Simulation summary

We ran r2SCAN molecular dynamics on the recoil ejection of Cl from the surface of clean Ge(100)-p(2×2) buckled-dimer surface after addition of 0.8 HCl per nm² (kick along the outward normal to the Cl atom, which has 1 Cl-Ge bond to the surface and is outermost, 1.28 nm² cell at 0 K) (remark: not checked against measurements) and found that its estimated outward kinetic energy of the ejected Cl atom after a recoil of 4.011 eV is 0.10 eV and its estimated outward kinetic energy of the ejected Cl atom after a recoil of 5.399 eV is 1.60 eV.